Pd-Au-Ag-Hg compound Pd2Au5AgHg in P-1, #2, P-1 site ordering, fraction of unlike pairs = 100%
functional: LDA
density of states N(E) averaged over approximately E_F ± 0.4 eV: 0.339 states/eV per atom

Co-Cu-Al compound CoCu4Al7 in Cmm2, #35, at 16 gigapascals
functional: LDA
density of states N(E) averaged over approximately E_F ± 0.4 eV: 0.372 states/eV per atom

Co in P4132
functional: HSE06
density of states N(E) averaged over approximately E_F ± 0.4 eV: 0.322 states/eV per atom
near-E_F spin polarization: -41.39 %
maximum spin magnetic moment on a single atom: 2.046 Bohr magnetons
lab value: Co (P63/mmc): ordered moment = 1.72 μB (for Co, 0 K, neutron diffraction)

Sc3TiO2 (scandium titanium oxide) in P6_3/mmc, #194, at 6 gigapascals
functional: r²SCAN
density of states N(E) averaged over approximately E_F ± 0.4 eV: 0.580 states/eV per atom

Ta-Ti-Co compound TaTi3Co12 in Immm, #71, at 3 gigapascals
functional: PBEsol
density of states N(E) averaged over approximately E_F ± 0.4 eV: 1.291 states/eV per atom
near-E_F spin polarization: -36.54 %
maximum spin magnetic moment on a single atom: 1.186 Bohr magnetons

In3B5P6As2 in R3m, #160
functional: PBEsol
density of states N(E) averaged over approximately E_F ± 0.4 eV: 0.215 states/eV per atom

Ti-Co-Cu compound Ti5Co6Cu in Immm, #71
functional: BEEF-vdW
density of states N(E) averaged over approximately E_F ± 0.4 eV: 0.940 states/eV per atom

Cd5HgO6 (cadmium mercury oxide) in C2/m, #12
functional: LAK
density of states N(E) averaged over approximately E_F ± 0.4 eV: 0.238 states/eV per atom

HfVPt2Se8 (hafnium vanadium platinum selenide) in P2/m, #10, magnetic moments reversed on every other (100) plane
functional: HSE06+D3(BJ)
density of states N(E) averaged over approximately E_F ± 0.4 eV: 0.277 states/eV per atom
maximum spin magnetic moment on a single atom: 1.836 Bohr magnetons

BiNb2Te3 in P-3m1
functional: vdW-DF-cx
density of states N(E) averaged over approximately E_F ± 0.4 eV: 0.850 states/eV per atom

Ta3WTi2C6 (tantalum tungsten titanium carbide) in P-3m1, #164, under uniaxial strain of +1% in the [11-20] direction, other dimensions fixed
functional: r²SCAN+rVV10
density of states N(E) averaged over approximately E_F ± 0.4 eV: 0.317 states/eV per atom
total energy per atom referenced to zero strain: 1.988 meV/atom
applied uniaxial stress (σ > 0 for tension): 5.826 GPa

Mn-Ir-Co-Al compound MnIrCoAl in P4_222, #93
functional: HSE06
density of states N(E) averaged over approximately E_F ± 0.4 eV: 0.377 states/eV per atom
near-E_F spin polarization: -19.01 %
maximum spin magnetic moment on a single atom: 3.912 Bohr magnetons

Zn-Au-Ag compound ZnAuAg3 in Cm, #8, Cm site ordering, fraction of unlike pairs = 100%
functional: N12
density of states N(E) averaged over approximately E_F ± 0.4 eV: 0.265 states/eV per atom

NbSi7C3Ge5 in R3m
functional: r²SCAN+SOC
density of states N(E) averaged over approximately E_F ± 0.4 eV: 0.204 states/eV per atom

Ni3PO7 in R3m, #160
functional: r²SCAN
remark: not the ground state; doubtful
density of states N(E) averaged over approximately E_F ± 0.4 eV: 0.550 states/eV per atom

Zr6CN4O in C2, -3% biaxial strain in the (001) plane
functional: PBEsol
density of states N(E) averaged over approximately E_F ± 0.4 eV: 0.297 states/eV per atom
total energy per atom referenced to zero strain: 31.25 meV/atom
average in-plane stress (tensile positive): -14.35 GPa